GFN1-xTB (tight binding) gives SiSn [Fm-3m] an energy difference ΔE with respect to the C222 phase of 133.7 meV/atom.